Computed values

Crystal	Space group	Case	Method	Remark	Result
ordered Hf0.5Zr0.5O2	Pc	interstitial H (H_{i}), polar orthorhombic phase, Hf and Zr in alternate (001) planes, charge 0, spin 1/2, about C1 symmetry, nucleus: Zr with 7 O at 2.10 to 2.29 Å and 1 H at 2.56 Å, with the most spin	DD-PBE0 on HSE06 geometries	hardly checked against measurements for such a metal; this charge is never the stable one; the orbital term is left out, and may be large; the isotropic part lacks core polarization	axial hyperfine parameter b of ⁹¹Zr (defined by A∥ = a + 2b) -17.0 MHz
step MoCl5* + H* → MoCl4* + HCl* on Mo5Si3(110) with Si termination	-	-	optB88-vdW//rev-vdW-DF2	this method puts whole depositions too far uphill; a bond is so stretched that an adsorbate may be little more than its pieces	reaction energy for separately adsorbed reactants and products 0.75 eV
an isolated pair of neutral P and Au atoms	-	lowest electronic state found, relative to the separate atoms	scalar-relativistic MP2	not checked against measurements	interaction energy at a separation of 0.5 Å 1683.5 eV; interaction energy at a separation of 0.6 Å 937.6 eV; interaction energy at a separation of 0.7 Å 558.8 eV; interaction energy at a separation of 0.8 Å 345.0 eV; interaction energy at a separation of 0.9 Å 212.5 eV; interaction energy at a separation of 1 Å 130.8 eV
Si2N2O with an amorphous structure	-	reaction Si-O + H2O → Si-OH + H-O of one molecule with one Si-O bond, r(Si–O) = 1.67 Å, θ(Si–O–Si) = 89°, one bond selected for low E_product, attacked Si CN = 2 (O) + 2 (N), leaving O CN = 2 (Si)	r2SCAN on r2SCAN+rVV10 geometries	not checked against measurements; a learned potential made the glass	initial-state energy (molecule next to the bond) referenced to the free gas and the bare glass 0.30 eV
TMS-functionalized amorphous SiO2 with 2.1 O-TMS groups/nm² and 2.1 OH groups/nm²	-	etch step (*O)3Si(OSi(CH3)3) + HF(g) → (*O)3SiF + Si(CH3)3(OH)(g) (HF replacing OSi(CH3)3), Si site, reactant r(Si-O) = 1.59, 1.61, 1.65, 1.65 Å, rupture of the 1.59 Å bond, A_cell = 1.45 nm²	transition-state theory on HSE06-D3(BJ)//r2SCAN+rVV10 with a ωB97M-V cluster correction	r2SCAN+rVV10 missed its lab check on barriers; one patch of a glass that a learned potential made; one site of one small amorphous model	log10 of the forward rate per vacant site (s⁻¹) from the gas at a reactant partial pressure of 1 Torr and 25 °C -9.9; log10 of the forward rate per vacant site (s⁻¹) from the gas at a reactant partial pressure of 1 Torr and 250 °C -4.5; log10 of the forward rate per vacant site (s⁻¹) from the gas at a reactant partial pressure of 1 Torr and 600 °C -1.6; log base 10 of the per-second reaction rate constant of the adsorbed species at 25 °C -6.0; log base 10 of the per-second reaction rate constant of the adsorbed species at 250 °C 2.1; log base 10 of the per-second reaction rate constant of the adsorbed species at 600 °C 6.4
gas-phase dissociative electron attachment e⁻ + Mo(NMe2)3 → Mo(NMe2)2 + NMe2⁻	-	-	B2GP-PLYP-D3(BJ)//ωB97X-D3(BJ)	not checked against measurements	thermodynamic threshold (T = 0 K) 2.79 eV
the aqueous equilibrium [Ce(SO4)2(H2O)6]⁻ ⇌ [Ce(SO4)2(OH)(H2O)5]²⁻ + H⁺	-	ligand, in any protonation state: sulfate	ωB97M-V/SMD//B3LYP-D4 with 12 explicit outer waters	this method missed its lab check; the method's mean absolute error on like measurements is 1.6 log units	negative base-10 logarithm of the acid dissociation constant at 25 °C 12.6; Δ_rG⦵(25 °C) 72.1 kJ mol⁻¹
dissociation of gaseous SbF2Cl⁺ into SbF2 and Cl⁺	-	-	ωB97M-V//ωB97X-D3(BJ)	not checked against measurements	dissociation energy at 0 K 5.31 eV
Ga dangling bond with two As and one O back-bond near the Al2O3/cation-terminated In0.5Ga0.5As(001) interface	-	0.5 Å into the In0.5Ga0.5As from interface 2, the lower cation-terminated (001) face of In0.5Ga0.5As against Al2O3, total charge 0, reaction: Ga-H + H′2 → Ga-H′ + HH′	r2SCAN + harmonic transition-state theory	one path at one site in one model; the reactants have a lower arrangement; only H's modes are counted; no tunnelling; not checked against measurements	forward-rate isotope ratio, H over D, at T = 125 °C 1.5; forward-rate isotope ratio, H over D, at T = 400 °C 1.6
Mg-substituted polar orthorhombic ZrO2 with Mg on 3.12% of cation sites and 1.56% of the O sites vacant to compensate it	-	(111) film, -1% biaxial strain, Zr31MgO63 SQS cell, homogeneous polarization switching via the tetragonal phase	HSE06 on r2SCAN+rVV10 geometries	not checked against measurements	polarisation switching barrier 30.1 meV per formula unit
amorphous InGaZnO_x (In/Ga/Zn molar ratio 3/1/1)	-	O atom (bonded to 4 In; 3.81 Å from the defect) at an O vacancy holding one H (charge +1; as H on metal; the missing O was bonded to 3 In and 1 Ga; nearest metals Ga at 2.0 Å, In at 2.3 Å, In at 2.4 Å, In at 2.5 Å and In at 2.9 Å)	LAK on r2SCAN geometries	such values missed their lab check; a learned potential made the glass	¹⁷O quadrupolar coupling constant C_Q -2.35 MHz
IrCl(CO)* → IrCl* + CO* on Si-terminated IrSi(011) (lattice parameters b < a < c)	-	-	harmonic transition-state theory on RPBE//rev-vdW-DF2	-	lg(k_fwd/s⁻¹) at 200 °C 3.8; lg(k_fwd/s⁻¹) at 300 °C 5.4; lg(k_fwd/s⁻¹) at 400 °C 6.5; log10 k_b (s⁻¹ per site, unit coverages) at 300 °C 11.2
amorphous InGaZnO_x (In/Ga/Zn molar ratio 1/3/2)	-	O atom (bonded to 1 In and 2 Ga; 2.69 Å from the defect) at interstitial H (charge -1; as a hydroxyl; nearest metals Zn at 2.5 Å, In at 2.7 Å, Ga at 2.8 Å, In at 2.8 Å and In at 3.0 Å)	LAK on r2SCAN geometries	such values missed their lab check; a learned potential made the glass; metals trap two of the electrons, and in HSE06 such forms are almost never as stable as charge +1; includes a lasting rearrangement of the glass	¹⁷O quadrupolar coupling constant C_Q 3.86 MHz
bixbyite O3Y2	-	N–vacancy defect pair (NO–VO), defect charge of -1	DFT (r2SCAN)	such values missed their lab check, which had only other elements	yttrium 3d initial-state core-level shift (CLS) in binding energy with respect to the pristine crystal, for the one atom with the lower value among 2 inequivalent types 1.8 Å from the center of the defect -0.70 eV; initial-state ΔE_B(Y 3d) w.r.t. perfect crystal (one atom at r = 1.8 Å from defect center, higher-valued of 2 site types at this r) -0.63 eV; initial-state Y 3d BE shift vs. pristine bulk (one atom, 3.0 Å from defect center) -0.29 eV; initial-state Y 3d BE shift vs. pristine bulk (one atom, 3.1 Å from defect center) -0.53 eV; initial-state Y 3d BE shift vs. pristine bulk (one atom, 3.4 Å from defect center) -0.16 eV; initial-state Y 3d BE shift vs. pristine bulk (one atom, 3.5 Å from defect center) -0.59 eV
As-substituted 2H-MoSe2 (P63/mmc, 1% of Se replaced, N_As = 3.2×10²⁰ cm⁻³)	-	bulk layered material, ordered neutral dopants, lattice constants fixed at pristine r2SCAN+rVV10 values, SOC neglected	r2SCAN on r2SCAN+rVV10 geometries	not checked against measurements	energy of the conduction valley at 0.25 of the way from K to H relative to the band edge (undoped host) 0.179 eV; change on doping in the energy of the conduction valley at 0.25 of the way from K to H relative to the band edge -0.004 eV; depth of the valence valley at K below the valence band edge (undoped host) 0.323 eV; change on doping in the depth of the valence valley at K below the valence band edge -0.017 eV
4H-CSi	-	substitutional Ti impurity at the Si site (TiSi), 4H polytype, Si(k) site, charge state 0, orientation-averaged	HSE06 (partly with r2SCAN force constants) + T-matrix and Boltzmann transport	the same calculation in r2SCAN missed its lab check; from a small supercell, whose images affect the defect strongly	κ_ph (T = 300 K, n_def = 1 × 10¹⁷ cm⁻³) 471 W m⁻¹ K⁻¹; k_L (300 K, defect conc. 1e18 cm⁻³) 462 W m⁻¹ K⁻¹; 300 K lattice thermal conductivity at a defect density of 1E19 cm-3 405 W m⁻¹ K⁻¹; phononic thermal conductivity at 300 K with 1 × 10²⁰ defects per cubic centimeter 252 W m⁻¹ K⁻¹; lattice thermal conductivity at 300 K for a defect concentration of 1 × 10²¹ cm⁻³ 112 W m⁻¹ K⁻¹